DFT results

low-density a-InGaZnO4 (ρ = 5.53 g/cm³), In atom (neighbours O at 2.10, 2.11, 2.12, 2.14 and 2.23 Å; nearest metal Ga at 2.94 Å; 2.54 Å from the defect) at an O vacancy (charge +1; the missing O was bonded to 2 In, 1 Ga and 1 Zn; nearest metals Ga at 1.7 Å, Zn at 2.0 Å, In at 2.5 Å, In at 2.9 Å and Ga at 3.2 Å) by r²SCAN (remark: a learned potential made the glass; this form is never the stable one in HSE06) -> site-projected s spin magnetisation (PAW sphere) 0.003 electrons, p contribution to the atom's net spin in its projector augmented-wave (PAW) sphere 0.002 electrons, d spin density integrated over the atom's PAW sphere 0.004 electrons